1. aqueous oxidation of the Si-Si bond of SiH-Si across the dimer of a nine-atom cage cut from Si(100) and capped with H (a cluster model of silicon) by peracetic acid, 3 further explicit waters, etchant at 1 mol/L, one-step oxidation: ωB97M-V/SMD//B3LYP-D4 (remark: this method missed its lab check) Gibbs free energy barrier at 25 °C (largest rise from the reactants or any preceding minimum) 111.1 kJ/mol, log₁₀(k_TST/s⁻¹) per bond (25 °C, [etchant] = 1 M) -6.7, dilute-limit log k at 25 °C (k = second-order Eyring rate constant per bond in M⁻¹ s⁻¹) -6.7
2. Si nitride Si-N scission by H₃PO₄ (Si(NH₂)₂F-NHSiH₃ cluster, aqueous phase), 4 further explicit waters, etchant at 1 mol/L, associative path: r2SCAN-D4/SMD//B3LYP-D4 (remark: this method missed its lab check; probably overstates the barrier, as another protonated group would leave first; ωB97M-V's Si-N barriers are far below those from measured etch rates) Gibbs free energy barrier at 25 °C (largest rise from the reactants or any preceding minimum) 33.2 kJ/mol, log₁₀(k_TST/s⁻¹) per bond (25 °C, [etchant] = 1 M) 7.0
3. Si–Si bond cleavage in the silicon cluster model SiH₂(SiH₃)-SiH₃ by HF with HCl in aqueous solution, 3 further explicit waters, etchant at 1 mol/L, its parts already together, direct path with no adduct: ωB97M-V/SMD//B3LYP-D4 (remark: this method missed its lab check) Gibbs free energy barrier at 25 °C (largest rise from the reactants or any preceding minimum) 132.5 kJ/mol, lg(k/s⁻¹) per bond from Eyring theory at 25 °C and c(preassociated etchant) = 1 mol/L -10.4
4. HF-assisted Si-O hydrolysis step in aqueous etching of SiO₂ (modeled by the Si(OH)₂F-OSi(OH)₃ cluster), 3 further explicit waters, etchant at 1 mol/L, associative path: LC-ωPBE-D3(BJ)/SMD//B3LYP-D4 (remark: this method missed its lab check) Gibbs free energy barrier at 25 °C (largest rise from the reactants or any preceding minimum) 77.8 kJ/mol, log₁₀(k_TST/s⁻¹) per bond (25 °C, [etchant] = 1 M) -0.8
5. HF₂⁻ attack on a Si(OH)F₂-OSiH₃ cluster representing SiO₂ with Si–O bond rupture in aqueous medium, 1 further explicit water, etchant at 1 mol/L, associative path: r2SCAN-D4/SMD//B3LYP-D4 (remark: this method missed its lab check; with so few waters the separated reactants lie too high, so the etchant seems too reactive) Gibbs free energy barrier at 25 °C (largest rise from the reactants or any preceding minimum) 34.8 kJ/mol, log₁₀(k_TST/s⁻¹) per bond (25 °C, [etchant] = 1 M) 6.7
6. Si–C bond-breaking reaction of Si(OH)₃-CH₂SiH₃ (a cluster modeling SiC or SiCO) with OH⁻ in water, 3 further explicit waters, etchant at 1 mol/L, associative path: DLPNO-CCSD(T)/CBS//B3LYP-D4 plus ωB97M-V/SMD solvation (remark: this method missed its lab check) Gibbs free energy barrier at 25 °C (largest rise from the reactants or any preceding minimum) 97.1 kJ/mol, log₁₀(k_TST/s⁻¹) per bond (25 °C, [etchant] = 1 M) -4.2
7. aqueous oxidation of the Si-C bond of SiF3-CH3 (a cluster model of a low-k organosilicate) by H2O2 with F⁻, 3 further explicit waters, etchant at 1 mol/L, its parts already together, multistep oxidation: r2SCAN-D4/SMD//B3LYP-D4 (remark: this method missed its lab check) Gibbs free energy of activation ΔG‡ at 25 °C for the greatest climb from the reactants or any previously reached minimum (whether or not on the path) 88.2 kJ/mol, lg(k/s⁻¹) per bond from Eyring theory at 25 °C and c(preassociated etchant) = 1 mol/L -2.7
8. the aqueous oxidation of the Si-Si bond of Si(OH)3-SiH3 (a cluster model of silicon) by HO2⁻, 4 further explicit waters, etchant at 1 mol/L, multistep oxidation: PBE0-D3(BJ)/SMD//B3LYP-D4 (remark: this method missed its lab check) Gibbs free energy barrier at 25 °C (largest rise from the reactants or any preceding minimum) 47.1 kJ/mol, log₁₀(k_TST/s⁻¹) per bond (25 °C, [etchant] = 1 M) 4.5